[r2SCAN+D3(BJ)] TaWS3Se (space group P3m1, trigonal), Sb incorporated on the S sublattice (site 2 of 3), 1/12 substitution (remark: doubtful): density of states within about 0.4 eV of the Fermi level = 0.431 states/eV per atom
[AM05] PtSeTe (space group P3m1, trigonal), neutral antisite Pt on the Te sublattice, supercell size: 27 atoms: density of states within about 0.4 eV of the Fermi level = 0.334 states/eV per atom
[DFT (LDA)] Ti3Cr3C2N4 (space group P3m1), Mn substituting for Cr (site 3 of 3), 11.1% Mn (remark: doubtful): density of states within about 0.4 eV of the Fermi level = 0.658 states/eV per atom, spin polarisation near the Fermi level = 13.16 %, net spin moment of the cell = 7.272 μB, largest spin moment on one atom = 1.775 μB
[LAK] ZrPdTe4 (space group C2/m, monoclinic): density of states within about 0.4 eV of the Fermi level = 0.464 states/eV per atom
[DFT-PBEsol] TiNiSi2 (space group P4/mmm), Sc substituting for Ti, 1 in 8: density of states within about 0.4 eV of the Fermi level = 0.502 states/eV per atom
[LDA (VWN)] RbWO3 (space group Pm-3m, cubic): density of states within about 0.4 eV of the Fermi level = 0.205 states/eV per atom
[DFT-PBE] PbSi2Ge3 (space group Imm2), As substituting for Ge (next to 2 Pb and 2 Si), 6.67% As: density of states within about 0.4 eV of the Fermi level = 0.153 states/eV per atom
[DFT-PBE] IrSn (space group P-3m1, trigonal): density of states within about 0.4 eV of the Fermi level = 0.467 states/eV per atom
[DFT (r2SCAN)] TiNbS4 (space group Cmmm, orthorhombic): density of states within about 0.4 eV of the Fermi level = 0.445 states/eV per atom
[DFT-PBEsol] Ta5NbC2N4 (space group Imm2, orthorhombic): density of states within about 0.4 eV of the Fermi level = 0.234 states/eV per atom
[DFT (r2SCAN)] Mo2Co2Ni (space group I4/mmm, tetragonal), Ga incorporated on the Co sublattice, 1/10 substitution: density of states within about 0.4 eV of the Fermi level = 0.793 states/eV per atom, spin polarisation near the Fermi level = -32.49 %, net spin moment of the cell = 18.5 μB, largest spin moment on one atom = 1.771 μB
[DFT-PBE] Sn2Si3Ge5 (space group Cm), Al substituting for Sn (site 2 of 2), 1 in 6: density of states within about 0.4 eV of the Fermi level = 0.102 states/eV per atom
[DFT (LDA)] HgGeSb2 (space group R3m, rhombohedral), Si incorporated on the Sb sublattice (next to 3 Ge and 1 Hg), 1/14 substitution: density of states within about 0.4 eV of the Fermi level = 0.332 states/eV per atom
[PBE+D3(BJ)] Hf2SSe2Te (space group P3m1, trigonal): density of states within about 0.4 eV of the Fermi level = 0.464 states/eV per atom
[GFN1-xTB (tight binding)] Si3C (space group P-4m2, tetragonal), P incorporated on the Si sublattice (next to 4 Si), +1.2% (001) epitaxial strain, dopant fraction 1/24: density of states within about 0.4 eV of the Fermi level = 0.127 states/eV per atom
[DFT-PBEsol] LaCrAsS (space group P4/nmm), neutral La vacancy, 32-atom cell: density of states within about 0.4 eV of the Fermi level = 0.460 states/eV per atom, net spin moment of the cell = 0.000 μB, largest spin moment on one atom = 2.789 μB